First-principles data

Calculations on a Ga_{Zn} center (site 1 of 4) in intermetallic Ta3MoZn8 (P3m1, #156) (1-in-24 replacement) with HISS yield a density of states within about 0.4 eV of the Fermi energy of 0.253 states/eV per atom.

With HSE, we obtain for the (1 1 1) face of magnesium scandium nitride (Mg2Sc6N) (Fm-3m, #225) (film thickness 20.9 Å) (remark: doubtful: it includes the strain energy of another functional's geometry) a surface energy per unit area of 1.2 J m-2.